Computed values

* Ge8SSe7 (space group Pm), biaxially strained by +1.5% in the (001) plane: rev-vdW-DF2 electron effective mass m* 0.26 m_e